Computed values

H interstitial in amorphous In-Ga-Zn-O (In:Ga:Zn = 2:2:1), number of atoms: 168, sample index: 4, Fermi level: CBM, reference: ½H₂
functional: HSE06 hybrid DFT
remark: a learned potential made the glass; not checked against measurements
ΔEf of the most stable configuration among the sites, q = +1: -0.85 eV
formation energy of the charge -1 defect at its most stable site, with only hydrides counted in the -1 state: 0.44 eV

reaction Ir(EtCp)(cod)* → Ir(cyclo[C(CHCH3)CHCHCHCH])(cod)* + H* on Ir(111) precovered with 5.0 O per nm², 1.61 nm² cell, cod: 1,5-cyclooctadiene
functional: harmonic transition-state theory on r2SCAN+rVV10//rev-vdW-DF2
remark: the same calculation in rev-vdW-DF2 missed its lab check on clean surfaces' barriers; may be too fast, as any rise to the separated fragments isn't counted
decadic logarithm of the forward rate coefficient in s⁻¹ at 200 °C: 5.6
decadic logarithm of the forward rate coefficient in s⁻¹ at 300 °C: 6.9
decadic logarithm of the forward rate coefficient in s⁻¹ at 400 °C: 7.8

α-cristobalite SiO₂(101) with single silanols (one OH per surface Si) at 4.9 per nm², reaction O-SiH3* + N2H4 → O-SiH2(NHNH2)* + H2 (co-reactant's ligand exchange; following O-H* + SiH3(NiPr2) → O-SiH3* + HNiPr2; the grafted Si is bonded to one O of the surface), surface supercell of 1.63 nm²
functional: transition-state theory on rev-vdW-DF2//r2SCAN+rVV10
remark: r2SCAN+rVV10 missed its lab check on barriers; a higher saddle may lie on the way
log rate (base 10, s⁻¹ per free site) with the gas at 1 Torr as the initial state, at 100 °C: -5.6
log rate (base 10, s⁻¹ per free site) with the gas at 1 Torr as the initial state, at 200 °C: -4.4
log rate (base 10, s⁻¹ per free site) with the gas at 1 Torr as the initial state, at 300 °C: -3.6
log rate (base 10, s⁻¹ per free site) with the gas at 1 Torr as the initial state, at 400 °C: -3.0
base-10 logarithm of the rate constant (s⁻¹) at 100 °C, with the adsorbed state as the initial state: -5.1
base-10 logarithm of the rate constant (s⁻¹) at 200 °C, with the adsorbed state as the initial state: -1.6

β-Si₃N₄ [P6₃/m], Zn substituting for Si, charge -1, spin 1/2, about Cs symmetry, nucleus: N with 3 Si at 1.72 to 1.74 Å, 2.77 Å from the atom with the most spin, mean of 2 alike
functional: r2SCAN on HSE06 geometries
¹⁴N nuclear quadrupole coupling constant: -2.23 MHz
spin density integrated over the atom's Voronoi cell: 0.019 electrons

wurtzite Ga0.75Sc0.25N with B on 8.33% of the cation sites, stress-free, one quasi-random Ga32Sc12B4N48 cell
functional: r2SCAN+rVV10
remark: not checked against measurements
clamped static relative permittivity perpendicular to the c axis: 11.09
static dielectric tensor component ε33 at fixed strain: 12.68

gas-phase dissociation GeHEt⁺ → GeEt⁺ + H
functional: ωB97M-V//ωB97X-D3(BJ)
remark: not checked against measurements
energy of dissociation at 0 K: 1.49 eV

clean Mo(110) surface, reaction MoCl5 → MoCl4* + Cl* at a full inhibitor layer of ethanol (bound by EtOH → C2H5O* + ½ H2; 5.9 per nm²), supercell area of 1.54 nm²
functional: optB88-vdW//r2SCAN+rVV10
remark: not checked against measurements; its electronic state is in doubt; other bonds change too; the inhibitors move aside, over an unknown barrier
reaction energy from the separated reactants to the adsorbed products: -3.22 eV

N_i at the Σ5 (310)[001] STGB of CsCl-type NiAl, area per solute atom of 0.78 nm²
functional: DFT (PBEsol)
remark: not checked against measurements
minimum segregation energy over all sites, referenced to an interstitial site in bulk NiAl (negative = attractive): -1.24 eV

clean W(110) surface, Mo(C6H6)2 adsorbed, supercell area of 1.13 nm²
functional: optB88-vdW//r2SCAN+rVV10
remark: not checked against measurements; a structure isn't fully relaxed; crowded by its periodic images; the adsorbed molecule has a nearly broken bond
molecular adsorption energy, E(surface + molecule) − E(surface) − E(molecule): -4.10 eV

Si, defect pair of a B substitutional and Ni at an interstitial site, M_tot = 1 μ_B at q = 0, M_tot = 0 μ_B at q = -1
functional: HSE06 hybrid DFT
remark: such values missed their lab check
luminescence band width at 0 K for capture of an electron by the defect with charge 0: 0.09 eV
emission FWHM at 0 K for hole capture in charge state -1: 0.14 eV

corundum (Al₂O₃), defect pair of Ge substituting for Al and H at an interstitial site, charge +1, spin 1/2, about C1 symmetry, nucleus: O with 3 Al at 1.87 to 1.94 Å and 1 Ge at 2.14 Å, 2.14 Å from the atom with the most spin
functional: r2SCAN on HSE06 geometries
remark: this charge is never the stable one; in a test radical the isotropic part was over 25% off the all-electron value
¹⁷O hyperfine coupling (Axx + Ayy + Azz)/3: -80.2 MHz
¹⁷O axial hyperfine parameter b with A∥ = a + 2b: -13.8 MHz

hydroxyl-terminated monoclinic-phase HfO₂(001) carrying 7.6 bridging OH groups per nm², after 3.8 OH groups per nm² were each replaced by one Cl, cell area 1.05 nm²
functional: rev-vdW-DF2//r2SCAN+rVV10
ΔE_vac vs. the unmodified surface (referenced to the potential deep in the slab): 0.80 eV

(110)-oriented rutile TiO₂ with a bare surface, etch step SOCl2(g) → Cl (on 1 Ti) + SOCl (on 1 O and 1 Ti) (SOCl2 breaking its S-Cl bond), cell area 1.15 nm²
functional: HSE06-D3(BJ)//r2SCAN+rVV10
remark: not checked against measurements; sensitive to the slab's thickness
barrier height measured from the adsorbed state: 0.33 eV
ETS relative to the separated reactants: -0.77 eV
transition-state energy relative to the final state, ETS − EFS: 1.54 eV
max_(i<j) (Ej − Ei) along the reaction path: 0.33 eV

aqueous conversion of [La(NH3)(H2O)7]³⁺ (square antiprismatic, singlet) to [La(NH3)(H2O)9]³⁺ (bicapped square antiprismatic, singlet), balanced with H2O(l)
functional: r2SCAN-D4/SMD//B3LYP-D4 with no outer waters
remark: not checked against measurements
standard Gibbs free energy change at 25 °C: 16.9 kJ mol⁻¹

hydroxylated m-ZrO₂(1̄11) with 4.5 bridging OH/nm², reaction C4H12NOSi* + H* → C4H13NOSi at a full inhibitor layer of bis(dimethylamino)dimethylsilane (bound by SiMe2(NMe2)2 + H* → SiC4H12N* + C2H7N; 2.3 per nm²), supercell area of 1.33 nm²
functional: transition-state theory on rev-vdW-DF2//r2SCAN+rVV10
remark: r2SCAN+rVV10 missed its lab check on layers' densities and losses
log10 of the net rate per site in s⁻¹ at 150 °C, ignoring competing reactions: -3.8
log10 of the net rate per site in s⁻¹ at 250 °C, ignoring competing reactions: 0.9
log10 of the net rate per site in s⁻¹ at 350 °C, ignoring competing reactions: 4.1
log10 of the net rate per site in s⁻¹ at 450 °C, ignoring competing reactions: 6.3

Co1 Si1 [P2₁3], chemical (antisite) disorder, long-range order parameter 0.50, where 1 is ordered and 0 random, begun with parallel moments
functional: r2SCAN on PBEsol geometries
remark: the lattice partly rebuilt itself on relaxing; a cell changed shape, which a film might not allow; not fully relaxed; this functional tends to overestimate metals' moments
average magnitude of the atomic magnetic moments: 0.17 μ_B
max. abs. site magnetic moment: 1.65 μ_B